Calculated properties

formula	system	functional	remark	q(EF = E_VBM), GaSb [e]	stable charge state at the CBM of GaSb [e]
dangling bond on a Ga atom back-bonded to two Sb and one O, near the interface between Al2O3 and GaSb(001) terminated by Ga	0.0 Å below interface 1 on the GaSb side, top Al2O3/cation-terminated GaSb(001) interface	HISS	one site in one model; shallow levels aren't counted	1	-1